DFT results

Cr6Al2GaC3 (C2/m, monoclinic) by HSE06 hybrid DFT (remark: doubtful) -> E_mix (ref. Cr2AlC and Cr2GaC, both R-3m) 1.633 meV atom⁻¹